[PBEsol] Sn2Si3 [No. 12], Al on the Sn site (Al_Sn) (next to 1 Si and 3 Sn), 1 in 12: lattice constant a = 7.092 Å, lattice constant b = 4.095 Å, lattice constant c = 17.34 Å, mean distance from the doped site to its 4 nearest neighbours = 2.547 Å, change in volume per atom = -1.316 %
[PBE] Cs2ClBr [No. 166], I on the Br site (I_Br), 1 in 7: lattice constant a = 5.133 Å, lattice constant c = 25.22 Å, mean distance from the doped site to its 6 nearest neighbours = 3.798 Å, change in volume per atom = 1.407 %
[PBEsol] ZnMnTe2 [No. 160] (remark: not the ground state): lattice constant a = 4.352 Å, lattice constant c = 21.35 Å
[PBE+D3(BJ)] Tl2Al2SSe3 [P3m1]: lattice constant a = 3.865 Å, lattice constant c = 16.50 Å, density = 5.691 g/cm³, mean distance to the nearest neighbour = 2.557 Å, mean distance from Al to its 4 nearest neighbours = 2.527 Å
[PBEsol] PtPd2NiSi4 [Pm]: lattice constant a = 8.020 Å, lattice constant b = 3.487 Å, lattice constant c = 8.039 Å
[PBEsol] Sn2GeSiO8 [No. 10]: lattice constant a = 4.545 Å, lattice constant b = 3.009 Å, lattice constant c = 9.105 Å
[PBE] Sr2K5As3 [No. 69], Te on the As site (Te_As) (12-fold site), 1 in 9: lattice constant a = 7.746 Å, lattice constant b = 7.748 Å, lattice constant c = 25.10 Å, mean distance from the doped site to its 12 nearest neighbours = 3.827 Å, change in volume per atom = 2.080 %
[r2SCAN] InCu2ScO4 [No. 164], N on the O site (N_O) (site 1 of 2), 1 in 16: lattice constant a = 3.269 Å, lattice constant c = 11.52 Å, mean distance from the doped site to its nearest neighbour = 1.766 Å, change in volume per atom = 0.307 %